We ran r2SCAN on the point defect Pt_Ni in orthorhombic Y2Ni2Ga (#71) (1 out of 12) and found that its a-axis length is 4.198 Å, its cell parameter along the b axis is 5.345 Å, its c lattice constant is 8.275 Å, its average bond length at the dopant site (10 nearest neighbors) is 2.845 Å and its relative change in volume per atom is 1.136 %.
We ran r2SCAN on the monoclinic Cu2Ge3O8 (110) surface (#12) (thickness t = 9.7 Å) (remark: not the ground state) and found that its γ_surf is 1.15 J/m².
We ran BLYP on rhombohedral BaAgF6 (#166) and found that its E_form is -2.20 eV atom⁻¹.
We ran PET-OMAD-S (machine-learned potential) on triclinic In3Ga3NP4As (#1) and found that its average volume per atom is 21.2 Å^3/atom.
When Tl2Pb2Se3 (P-1) is calculated with r2SCAN, the computed maximum bandgap in the neighbourhood of the Fermi energy is 0.615 eV and the computed energy gap between occupied and unoccupied states is 0.615 eV.
We ran rMS-RPBEl on the (100) surface of Cd2SSe (Pmmn) (7.8 Å film) and found that its conduction band minimum below the vacuum level is 4.56 eV.
When the trigonal NaAg2TlSe2 (11-20) surface (#164) (thickness t = 11.1 Å) is calculated with HSE06, the conduction band minimum below the vacuum level is 3.75 eV.
When monoclinic Y4AsPSe2 (#10) is calculated with LDA, the DOS near E_F (about ±0.4 eV) is 0.331 states/eV per atom.
We ran PBEsol on the point defect Zr_Hf in hexagonal HfPdSn (#186) (1 out of 12) and found that its DOS near E_F (about ±0.4 eV) is 0.265 states/eV per atom.
We ran HSE06 on the monoclinic TaW5 (100) surface (#12) (thickness t = 19.0 Å) and found that its DOS near E_F (about ±0.2 eV) is 0.399 states/eV per atom.
We ran HSE06 on orthorhombic Ca2BN2F (#62) and found that its computed energy band gap is 4.13 eV.
When the monoclinic RbKBi2O4 (100) surface (#5) (thickness t = 13.1 Å) is calculated with HSE06, the ionization potential is 5.54 eV.
We ran LDA on the cubic Pd2AgSn (110) surface (#225) (thickness t = 4.5 Å) and found that its E_vac − E_F is 4.81 eV.
We ran PBEsol on monoclinic InAl5Sb5As (#6) and found that its E_form is -0.14 eV atom⁻¹.
We ran r2SCAN on Hg substituting for In in La2InBi5 (Cmmm) (1 in 4) and found that its a-axis length is 9.660 Å, its cell parameter along the b axis is 10.02 Å, its c lattice constant is 5.082 Å, its average bond length at the dopant site (12 nearest neighbors) is 3.516 Å and its relative change in volume per atom is -0.239 %.
When the point defect Mo_Nb[0] in tetragonal Nb2WMo (#123) (32-site supercell, all Δμ = 0 relative to the elemental phases) is calculated with PET-OMat-S (machine-learned potential), the energy of formation is -0.05 eV.
When the triclinic InAlSe2 (100) surface (#2) (thickness t = 14.8 Å) is calculated with HISS, the ionization potential is 5.31 eV.
When the orthorhombic ScIrAl2 (001) surface (#63) (thickness t = 3.5 Å) is calculated with LDA, the DOS near E_F (about ±0.2 eV) is 0.748 states/eV per atom.
We ran r²SCANh on orthorhombic Ga3AlP2As2 (#42) and found that its average volume per atom is 21.4 Å^3/atom.
We ran r²SCAN+SOC on the point defect Hf_Ti in cubic TiW7 (#229) (1 out of 4) (remark: doubtful: it includes the strain energy of another functional's geometry) and found that its energy of substitution is 0.63 eV.
We ran HSE06 on the point defect V_Mo[0] in monoclinic Zr2MoN3 (#12) (36-site supercell, all Δμ = 0 relative to the elemental phases) (remark: doubtful: it includes the strain energy of another functional's geometry) and found that its energy of formation is 1.37 eV.
We ran vdW-DF3-opt1 on the α-Li2O (110) surface (thickness t = 14.6 Å) (remark: doubtful: it includes the strain energy of another functional's geometry) and found that its γ_surf is 1.15 J/m².
When the orthorhombic Ta5WMo6 (001) surface (#71) (thickness t = 6.8 Å) is calculated with HISS, the DOS near E_F (about ±0.2 eV) is 0.871 states/eV per atom.
We ran HSE06 on the point defect Ni_Ga in β-CoGa (1 out of 16) and found that its DOS near E_F (about ±0.4 eV) is 0.263 states/eV per atom.
When the point defect F_O (site 3 of 3) in tetragonal Ba2YFe3O8 (#123) (dopant: F, 6.25%) is calculated with r2SCAN (remark: not the ground state), the a-axis length is 3.916 Å, the c lattice constant is 12.10 Å, the average bond length at the dopant site (2 nearest neighbors) is 2.152 Å and the relative change in volume per atom is 1.737 %.
We ran mBEEF on the point defect Mg_i[0] in monoclinic SrMg8Zn4 (#12) (26 atoms per supercell) and found that its DOS near E_F (about ±0.4 eV) is 0.344 states/eV per atom.
We ran r2SCAN on the tetragonal BaRhPtIn2 (100) surface (#129) (thickness t = 9.3 Å) and found that its DOS near E_F (about ±0.2 eV) is 0.397 states/eV per atom.
When triclinic Sn4Ge4Se7S5 (#1) is calculated with LDA (remark: doubtful: it includes the strain energy of another functional's geometry), the mixing energy relative to SnGeSe3 and SnGeS3 in the P21/c structure is 20.99 meV per atom.
We ran PBEsol on the tetragonal Hf3ZrRh2 (110) surface (#123) (thickness t = 6.9 Å) and found that its E_vac − E_F is 3.97 eV.
We ran PBEsol on In substituting for Ge in Sr2Cu3Ga4Ge (P-4m2) (1 in 4) and found that its energy of substitution is 0.16 eV.
We ran r2SCAN on the point defect Cu_Co in cubic Mn2CoAl (#216) (dopant: Cu, 12.5%) and found that its a-axis length is 5.944 Å, its average bond length at the dopant site (8 nearest neighbors) is 2.615 Å and its relative change in volume per atom is 1.938 %.
We ran r²SCAN+D3(BJ) on monoclinic Sb4As2Te3S (#8) and found that its average volume per atom is 29.3 Å^3/atom.